Calculated properties

Task: estimate the r2SCAN result for tetragonal LaRhZnSi2 (space group #119).
Answer: colour CIELAB (L*) 74, colour CIELAB (a*) -1, colour CIELAB (b*) -1 and colour CIELAB (C*) 2

Task: estimate the r2SCAN+rVV10 result for SnBi2 (space group C2/m).
Answer: colour CIELAB (L*) 98, colour CIELAB (a*) 0.00, colour CIELAB (b*) 0.00 and colour CIELAB (C*) 0.00

Task: estimate the r2SCAN result for rhombohedral Sr2MgSbO6 (space group #148).
Answer: colour CIELAB (L*) 20, colour CIELAB (a*) -5, colour CIELAB (b*) -14 and colour CIELAB (C*) 14

Task: estimate the r2SCAN result for hexagonal Y3Au7Sn3 (space group #176).
Answer: colour CIELAB (L*) 79, colour CIELAB (a*) 1, colour CIELAB (b*) 1 and colour CIELAB (C*) 2